Task: estimate the SOGGA11 result for a neutral Ni-on-La antisite in La2PdNi3Ga4 (space group P-4m2) (30-atom cell, from the pure elements) (remark: doubtful: it includes the strain energy of another functional's geometry).
Answer: E$_{f}$ 2.82 eV